At the LAK level, D0c Pt3Al (after r2SCAN structural relaxation) (remark: the lattice has imaginary phonons at 295 K in one or more functionals) shows an average carrier speed at the Fermi level of 5.03 ×10⁵ m/s.